formula & symmetry & system & theory & remark & result \\
\hline
Au2InSn3 & P-6m2 & neutral Sn-on-In antisite, 36-atom cell & WC & - & density of states within about 0.4 eV of the Fermi level 0.433 states/eV per atom \\
monoclinic Hg$_{3}$Zn$_{5}$S$_{8}$ & #6 & point defect Hg$_\text{Zn}^{×}$ (site 2 of 5), relative to the pure elements, supercell of 32 atoms & r2SCAN+D3(BJ) & doubtful: it includes the strain energy of another functional's geometry & defect formation energy 1.4 eV \\
MgLaPd$_{2}$Ge$_{2}$ & - & (10$\bar{1}$0)-oriented film, slab thickness of about 8 Å, indexed in the ordered cell, Pd atoms nearest the surface replaced with Pt & TM & - & density of states within about 0.2 eV of the Fermi level 0.442 states/eV per atom \\
Na2YAgI6 & R3 & neutral O interstitial, 30-atom cell, from the pure elements & DFT (r2SCAN) & - & defect formation energy -0.5 eV \\
La$_{4}$GeSb & - & (001)-oriented film, slab thickness of about 9 Å, indexed in the ordered cell, Sb atoms nearest the surface replaced with Bi & DFT (r2SCAN) & - & work function 3.5 eV \\
tetragonal Sc$_{4}$TiIn$_{5}$ & #123 & - & PET-OMat-S (machine-learned potential) & - & volume 22 Å³/atom \\
monoclinic LiH$_{2}$N & #15 & atomically thin sheet, number of layers: 3 & optB88-vdW & - & hole mass (harmonic mean over directions) 1.028 m_e \\
monoclinic K$_{2}$PbZrSe$_{4}$ & #10 & point defect V$_\text{Pb}^{×}$, relative to the pure elements, supercell of 32 atoms & hybrid DFT (HSE06) & doubtful: it includes the strain energy of another functional's geometry & defect formation energy 3.0 eV \\
orthorhombic W$_{2}$Ir$_{3}$Co$_{3}$ & #38 & point defect Pt$_\text{Ir}$ (site 1 of 2), substitution level 1/12 & PBEsol+DMFT & - & largest lasting moment of a d shell in the paramagnet 0.386 μB; largest instantaneous moment of a d shell 1.512 μB \\
tetragonal CsRb$_{4}$Br$_{5}$ & #139 & (110) facet, t$_{film}$ = 3.5 Å & DFT (r2SCAN) & - & ionization energy 5.9 eV \\
trigonal Ti$_{2}$Pd$_{3}$In & #164 & point defect Sc$_\text{Ti}$ (next to 3 In, 8 Pd and 3 Ti), substitution level 1/12 & DFT-PBEsol & - & density of states within about 0.4 eV of the Fermi level 0.927 states/eV per atom \\
tetragonal Ni$_{2}$GaSi & #123 & point defect Zn$_\text{Ni}$, substitution level 1/16 & hybrid DFT (HSE06) & - & density of states within about 0.4 eV of the Fermi level 0.169 states/eV per atom \\
cubic Cs$_{2}$VBr$_{6}$ & #225 & point defect Se$_\text{Br}$, substitution level 1/24 & DFT (r2SCAN) & doubtful: the cells may differ in a second way, such as a distortion that only some of them made, so their differences needn't come from the stated change & density of states within about 0.4 eV of the Fermi level 0.263 states/eV per atom; spin polarisation near the Fermi level 59.41 %; largest spin moment on one atom 1.081 μB \\
B2 rubidium hydride & - & point defect Ba$_\text{Rb}$, substitution level 1/16 & DFT-PBEsol & doubtful: the moment doesn't fit the electron count, so bands are partly filled on this k-mesh & net spin moment of the cell 0.778 μB; largest spin moment on one atom 0.035 μB \\
trigonal Ca$_{3}$Pd$_{2}$Ga$_{3}$Ge & #157 & - & DFT (r2SCAN) & - & density of states within about 0.4 eV of the Fermi level 0.362 states/eV per atom \\
cubic CaAlF$_{6}$ & #225 & point defect V$_\text{Al}^{×}$, 32-atom host supercell & DFT-PBEsol & - & density of states within about 0.4 eV of the Fermi level 1.395 states/eV per atom \\
tetragonal In$_{2}$Al$_{3}$PAs$_{4}$ & #119 & point defect Ge$_\text{As}$ (site 1 of 2), substitution level 1/12 & r2SCAN+SOC & doubtful: it includes the strain energy of another functional's geometry & substitution energy 1.8 eV \\
hafnium triselenide & - & point defect I$_\text{Se}$ (3-fold site) in a sheet, substitution level 1/48 & PET-OMAD-S (machine-learned potential) & - & substitution energy 0.1 eV \\
orthorhombic LiGaSeS & #24 & - & DFT (LDA) & doubtful: it includes the strain energy of another functional's geometry & energy of mixing from LiGaS2 and LiGaSe2 in the I-42d structure 4.422 meV/atom \\
alpha-osmium tetraphosphide & - & point defect Mn$_\text{Os}$, substitution level 1/6 & DFT (r2SCAN) & - & net spin moment of the cell 1 μB; largest spin moment on one atom 1.169 μB \\
NdTe3 & Cmcm & - & rVV10 & doubtful & density of states within about 0.2 eV of the Fermi level 0.481 states/eV per atom; spin polarisation near the Fermi level 42.30 % \\
tetragonal TaW$_{6}$ & #139 & (001) facet, t$_{film}$ = 11.1 Å & hybrid DFT (HSE06) & - & density of states within about 0.2 eV of the Fermi level 0.778 states/eV per atom \\
MnAu3 & I4/mmm & (100) surface, 8.0 Å film & PET-OMat-S (machine-learned potential) & - & surface energy 1.0 J/m2 \\
tetragonal Ni$_{4}$Cu$_{5}$ & #139 & (100) facet, t$_{film}$ = 11.2 Å & r2SCAN+rVV10 & - & work function 4.5 eV \\
Ta3W2Ru & P4/mmm & (110) surface, 4.5 Å film & vdW-DF2 & - & work function 4.8 eV \\
NiCoCuS4 & Imma & - & optB88-vdW & - & density of states within about 0.4 eV of the Fermi level 0.453 states/eV per atom \\
monoclinic W$_{2}$Pt$_{4}$Ni$_{3}$ & #12 & (100) facet, t$_{film}$ = 8.1 Å & DFT (r2SCAN) & - & surface energy 3.1 J/m2 \\
monoclinic In$_{3}$GaAl$_{2}$AsP$_{5}$ & #8 & - & DFT-PBEsol & - & volume 23 Å³/atom \\
monoclinic Ir$_{4}$AlIn$_{2}$Sn$_{3}$ & #10 & - & hybrid DFT (HSE06) & - & volume 19 Å³/atom \\
tetragonal LaCoGe$_{3}$ & #107 & (100) facet, t$_{film}$ = 8.6 Å & optPBE-vdW & doubtful: it includes the strain energy of another functional's geometry & surface energy 1.0 J/m2 \\
tetragonal TiNi$_{5}$Si & #123 & point defect Co$_\text{Ni}$ (12-fold site), substitution level 1/20 & MS-B86bl & - & density of states within about 0.4 eV of the Fermi level 0.229 states/eV per atom \\
trigonal Cd$_{7}$ZnTe$_{8}$ & #156 & point defect As$_\text{Te}$ (site 3 of 8), substitution level 1/24 & r2SCAN+rVV10 & - & substitution energy 1.6 eV \\